- Y2Sc2BCl5 (No. 12): DFT (r2SCAN) colour CIELAB (L*) 60, colour CIELAB (a*) 1, colour CIELAB (b*) 9, colour CIELAB (C*) 9
- BaPt5Sn3 (No. 63): DFT (r2SCAN) colour CIELAB (L*) 78, colour CIELAB (a*) -1, colour CIELAB (b*) 5, colour CIELAB (C*) 5
- TaV2B6 (No. 191): DFT (r2SCAN) colour CIELAB (L*) 80, colour CIELAB (a*) 2, colour CIELAB (b*) 14, colour CIELAB (C*) 14
- BaRh6Ga12 (No. 166): DFT (r2SCAN) colour CIELAB (L*) 76, colour CIELAB (a*) 2, colour CIELAB (b*) 1, colour CIELAB (C*) 2
- Ta3B2S (No. 194): DFT (r2SCAN) colour CIELAB (L*) 75, colour CIELAB (a*) -1, colour CIELAB (b*) 5, colour CIELAB (C*) 5
- Pd2PtCu (No. 65): DFT (r2SCAN) colour CIELAB (L*) 87, colour CIELAB (a*) 0.00, colour CIELAB (b*) 4, colour CIELAB (C*) 4
- Hf2Pt3Zn2 (No. 12): DFT (r2SCAN) colour CIELAB (L*) 76, colour CIELAB (a*) -2, colour CIELAB (b*) 9, colour CIELAB (C*) 9
- YIrIn (No. 189): DFT (r2SCAN) colour CIELAB (L*) 73, colour CIELAB (a*) 3, colour CIELAB (b*) -6, colour CIELAB (C*) 7
- Pd2Al (No. 62): DFT (r2SCAN) colour CIELAB (L*) 82, colour CIELAB (a*) 0.00, colour CIELAB (b*) 9, colour CIELAB (C*) 9
- ScZrSe3 (No. 12): DFT (r2SCAN) colour CIELAB (L*) 60, colour CIELAB (a*) -4, colour CIELAB (b*) -8, colour CIELAB (C*) 9
- ScPd4Sn (No. 12): DFT (r2SCAN) colour CIELAB (L*) 77, colour CIELAB (a*) 4, colour CIELAB (b*) 7, colour CIELAB (C*) 8
- Eu2Pt2O7 pyrochlore: DFT (r2SCAN) colour CIELAB (L*) 56, colour CIELAB (a*) 0.00, colour CIELAB (b*) -6, colour CIELAB (C*) 6
- K2Sc2Sb2O (No. 139): r²SCAN+rVV10 colour CIELAB (L*) 60, colour CIELAB (a*) 5, colour CIELAB (b*) -7, colour CIELAB (C*) 9
- Ca2Mg2Cu (No. 36): DFT (r2SCAN) colour CIELAB (L*) 90, colour CIELAB (a*) -3, colour CIELAB (b*) 7, colour CIELAB (C*) 7
- TaWMo6 (No. 123): DFT (r2SCAN) colour CIELAB (L*) 81, colour CIELAB (a*) 1, colour CIELAB (b*) -1, colour CIELAB (C*) 2
- Sr2Pd6ZnAs (No. 12): DFT (r2SCAN) colour CIELAB (L*) 77, colour CIELAB (a*) 0.00, colour CIELAB (b*) 0.00, colour CIELAB (C*) 0.00